crystal; symmetry; system; experiment; method; remark; me* [mₑ]
Janus SnSSe; P3m1; -; -; GLLB-SC; -; 0.39
Ca3SbBr3; Pm-3m, cubic; -; -; r²SCAN; -; 0.42
ZnAs2F12; P-1, triclinic; isolated sheet, 1L; -; r2SCAN+D3(BJ); -; 0.73
Cs3K3H4F2; C2, monoclinic; -; -; r2SCAN+D3(BJ)-ATM+SOC; doubtful; 0.82
RbKSb2S4; C2, monoclinic; -; -; GGA-PBEsol; -; 0.50
YNbSe4; I41/a; -; -; vdW-DF; -; 1.04
Na2LaYTeS3; Pm, monoclinic; -; -; optB88-vdW; -; 0.53
tin(II) oxide; Pca2_1, orthorhombic; -; -; GLLB-SC; -; 0.50
HfZrSnS6; R3, rhombohedral; -; -; rVV10; doubtful: the gap is so narrow that the bands may be inverted; 0.61
Al2GaS3; C2/m, monoclinic; -; -; rev-vdW-DF2; doubtful; 0.70
InAl2P2As; P63mc; -; -; HSE06; -; 0.37
Cs2GeBrCl4I; I4mm, tetragonal; -; -; LDA; -; 0.45
Sr2Ag4TeS3; Amm2; -; -; LDA; -; 0.11
tellurium disulfide; C2, monoclinic; isolated sheet, 2 layers thick; -; r2SCAN+D3(BJ); -; 0.66
B4P2AsSb; R3m, rhombohedral; -; -; HISS; -; 0.30
PbAt2; R-3m, rhombohedral; isolated sheet, 3 layers thick; -; HSE06; -; 0.18
Cs4KAu5; P4/mmm; -; -; TASK; -; 0.33
InGa3Se3S; Pm; -; -; rev-vdW-DF2; -; 0.11
Hf2TiPtS8; P2/m; -; -; r2SCAN+D3(BJ); doubtful; 0.72
stannous selenide; P2_1/m, monoclinic; isolated sheet, 4 layers thick; -; rVV10; doubtful: the cells may differ in a second way, such as a distortion that only some of them made, so their differences needn't come from the stated change; 0.12
ordered WS1.5Se0.5; Cm, monoclinic; -; -; rev-vdW-DF2; doubtful; 0.53
copper indium ditelluride; Pmn2_1, orthorhombic; -; CuInTe2 (I-42d): electron mass = 0.16 m_e (density-of-states, from fit to transport data, fit to electrical data); HISS+SOC; -; 0.08
BaPbHfZrO6; F-43m, cubic; -; -; SCAN; -; 0.38
magnesium tin nitride; I-42d, tetragonal; -; -; TPSS; -; 0.13